Crystal	Space group	Case	Theory	Remark	Result
La4PdAg3	Pmm2	neutral Ag vacancy (site 1 of 3), 32-atom cell	HSE06 hybrid DFT	-	density of states within about 0.4 eV of the Fermi level 0.801 states/eV per atom
Hf2CoSi2	C2/m	Ge substituting for Si (next to 3 Co, 5 Hf and 1 Si), 1 in 12	HSE06 hybrid DFT	-	density of states within about 0.4 eV of the Fermi level 0.424 states/eV per atom
HfSnS₃Se	No. 44	P replacing S (P(S)) (site 1 of 3), 1 in every 12 substituted	DFT (PBEsol)	doubtful	net spin moment of the cell 0.102 μB; largest spin moment on one atom 0.043 μB
Zr₃SSe₃Te₂	No. 156	Sb replacing Te (Sb(Te)) (site 1 of 2), 1 in every 8 substituted	rVV10	-	substitution energy 1.3 eV
CoAgAl₂ (100) surface	No. 119	film thickness 9.1 Å	HSE06 hybrid DFT	-	work function 4.4 eV
CaAgGe₂	-	slab cut parallel to the (010) plane, around 8 Å in thickness, indices relative to the ordered structure's axes	v2-sregTM	-	calculated band gap 0.0 eV
HfCoNiSi₃	No. 160	Al replacing Ni (Al(Ni)), 1 in every 4 substituted	OFR2	doubtful: it includes the strain energy of another functional's geometry	substitution energy 1.2 eV
TiPt₂S₂Se₄	No. 164	neutral S vacancy (V(S)), simulation box of 36 atoms	rVV10	-	density of states within about 0.4 eV of the Fermi level 0.403 states/eV per atom
AgCuF₃ (100) surface	No. 62	film thickness 11.1 Å	HSE06 hybrid DFT	doubtful: the cells may differ in a second way, such as a distortion that only some of them made, so their differences needn't come from the stated change	calculated band gap 2.8 eV
Ba₂YS₃	-	slab cut parallel to the (010) plane, around 13 Å in thickness, indices relative to the ordered structure's axes, outermost S exchanged for Te	rev-vdW-DF2	-	density of states within about 0.2 eV of the Fermi level 0.381 states/eV per atom
Fe₄Ni₃ (112̄0) surface	No. 160	film thickness 3.7 Å	r2SCAN meta-GGA	-	mean distance to the nearest neighbour 2.358 Å; distance between the film's outermost nuclei 2.462 Å; shortest distance between two atoms 2.239 Å
V₄CrMn₃	No. 123	Mo replacing Cr (Mo(Cr)), 1 in every 4 substituted	DFT (PBEsol)	-	substitution energy 0.4 eV
Hg2Zn2STe3	Cm	neutral Zn-on-Hg antisite (next to 2 S and 2 Te), 32-atom cell	HSE06 hybrid DFT	-	calculated widest gap near the Fermi level 0.748 eV; calculated gap between filled and empty levels 0.748 eV
Zr₅NiSb₃	No. 193	Zn replacing Ni (Zn(Ni)), 1 in every 4 substituted	PET-OMat-S (machine-learned potential)	-	substitution energy 0.1 eV
BaPdSnSi₂	No. 107	neutral Pd-on-Si antisite (Pd(Si)), simulation box of 25 atoms	TM	-	density of states within about 0.4 eV of the Fermi level 0.385 states/eV per atom
Al4GeSiO10	Amm2	N substituting for O (site 4 of 6), 1 in 30	DFT (PBEsol)	-	net spin moment of the cell 1 μB; largest spin moment on one atom 0.603 μB